* Cs3H3I2Si in P3m1: HSE06 calculated minimum direct band gap 3.85 eV
* Mn2PtRh in I4/mmm: r2SCAN E_form -0.60 eV atom⁻¹